Calculated properties

* L12 Pd3Ti (Pm-3m): rSCAN average Fermi velocity 2.657 10⁵ m/s
* cubic rhenium(VI) oxide, +1.2% (001) biaxial strain: GGA-PBE average Fermi velocity 8.541 10⁵ m/s, E_strain 8.044 meV atom⁻¹, average in-plane normal stress (+ tensile, − compressive) 7.603 GPa
* alpha-Ti (P63/mmc), -2.4% biaxial strain in the (0001) plane, other dimensions held: r²SCAN (remark: doubtful) average Fermi velocity 3.033 10⁵ m/s
* Ti2Cd (I4/mmm): GGA-PBEsol (remark: doubtful) average Fermi velocity 2.475 10⁵ m/s
* yttrium dicarbide (P6/mmm): LDA (remark: doubtful) average Fermi velocity 6.643 10⁵ m/s
* AuCu3-type ScGa3, using the ScAl3 cell parameters: r²SCAN (remark: doubtful) average Fermi velocity 6.403 10⁵ m/s
* hcp Zn (P63/mmc), +1.2% biaxial strain in the (0001) plane: GGA-PBEsol average Fermi velocity 12.96 10⁵ m/s, direction-averaged Drude plasma frequency 9.168 eV, ħω_p,ab 8.043 eV, free-carrier plasma energy in the c direction 11.08 eV, direction-averaged ρλ 8.771 10⁻¹⁶ Ω m², product of resistivity and electron mean free path in the ab plane 10.54 10⁻¹⁶ Ω m² [observed: unstrained Zn (P63/mmc): plasma energy 10 eV, plasma energy 10.01 eV]
* L12 trinickel silicide, external pressure of 1.5 GPa: AM05 average Fermi velocity 1.669 10⁵ m/s
* elemental silver: r²SCAN average Fermi velocity 14.67 10⁵ m/s, direction-averaged Drude plasma frequency 9.331 eV, direction-averaged ρλ 8.508 10⁻¹⁶ Ω m² [observed: plasma energy 9 eV (approximate, Drude plasma energy)]
* LaIn3 (Pm-3m), +1.5% axial strain in the [110] direction: LDA (remark: doubtful) average Fermi velocity 6.110 10⁵ m/s
* D022 vanadium trialuminide (I4/mmm), ε_biax = +3% in the (001) plane, all other strains zero: LAK average Fermi velocity 2.209 10⁵ m/s
* Ag2In (R-3m): r²SCAN average Fermi velocity 12.18 10⁵ m/s, direction-averaged Drude plasma frequency 8.808 eV, ħω_p,ab 9.037 eV, free-carrier plasma energy in the c direction 8.329 eV, direction-averaged ρλ 8.703 10⁻¹⁶ Ω m², product of resistivity and electron mean free path in the ab plane 8.111 10⁻¹⁶ Ω m²
* hexagonal close-packed magnesium metal, external pressure of 0.5 GPa: WC average Fermi velocity 10.34 10⁵ m/s
* nickel monoaluminide (R-3m), using the AgAl cell parameters: GGA-PBEsol (remark: doubtful) average Fermi velocity 3.419 10⁵ m/s
* RhAl3 (Pm-3m): LDA (remark: doubtful) average Fermi velocity 6.016 10⁵ m/s
* alpha-Zr (P63/mmc), +2.4% uniaxial strain along [11-20]: r²SCAN (remark: doubtful) average Fermi velocity 3.384 10⁵ m/s